formula  theory  remark  activation barrier from the adsorbed reactant [eV]
dissociation step *CHNC → *CH + *CN on the (0001) facet of Ru  optB88-vdW//rev-vdW-DF2  the same calculation in rev-vdW-DF2 missed its lab check  0.50
the reaction Mo((CH3)3CN)* → Mo(CH3C(CH2)(CH3)N)* + H* on Mo(111)  rev-vdW-DF2  this method missed its lab check  0.80